Simulation summary

- MgZrMoO6 [P42nm]: r²SCAN in-plane (ab) hole effective mass 1.9 m_e, effective hole mass along the crystallographic c axis 2.5 m_e
- RbAg3S2 [C2/m]: r²SCAN b-axis hole effective mass 0.34 m_e, hole eff. mass (26° from ab-plane normal) 2.7 m_e, hole mass 4° off [10−1] 7.1 m_e
- FeH2P3O10 [P21/c]: r²SCAN+U b-axis hole effective mass 7.6 m_e, hole effective mass at 13° from the a axis 22 m_e, hole eff. mass (13° from ab-plane normal) 43 m_e
- Li2LaCeS4 [P2/m]: r²SCAN b-axis hole effective mass 16 m_e
- NH4CuPO4·H2O [Pmn21]: r²SCAN+rVV10 hole eff. mass (a direction) 0.77 m_e, effective hole mass along the crystallographic c axis 5.4 m_e
- Eu2SeI2 [R-3m]: r²SCAN+rVV10 in-plane (ab) hole effective mass 4.2 m_e, effective hole mass along the crystallographic c axis 36 m_e
- PbCN2 [Pnma]: r²SCAN+rVV10 hole eff. mass (a direction) 0.43 m_e, b-axis hole effective mass 1.6 m_e, effective hole mass along the crystallographic c axis 2.4 m_e
- Cs5Nb2S4Br9 [Immm]: r²SCAN+rVV10 hole eff. mass (a direction) 1.1 m_e
- alunite (KAl3(SO4)2(OH)6): r²SCAN in-plane (ab) hole effective mass 1.9 m_e, effective hole mass along the crystallographic c axis 9.7 m_e
- CuMnAu2O6 [C2/c]: r²SCAN+U b-axis hole effective mass 4.5 m_e, hole mass 13° off [101] 4.5 m_e, hole mass 24° off [10−1] 7.5 m_e
- Ba2Sn3S8 [C2/m]: r²SCAN+rVV10 b-axis hole effective mass 1.2 m_e, hole mass 26° off [10−1] 3.6 m_e, hole mass 18° off [101] 8.5 m_e
- Ba4Ga2O7 [P21/c]: r²SCAN hole mass 25° off [10−1] 4.7 m_e, b-axis hole effective mass 9.6 m_e, hole mass 21° off [101] 17 m_e